{"compound": "Fe₂GaAs", "space_group": "P2₁", "system": "(1 0 0)-oriented surface, thickness t = 4.5 Å", "method": "DFT-LDA", "remark": "doubtful", "surface energy per unit area [J/m2]": 1.58}
{"compound": "Al₄P₃As", "space_group": "Cm", "method": "r2SCAN meta-GGA", "formation energy [eV per atom]": -0.71}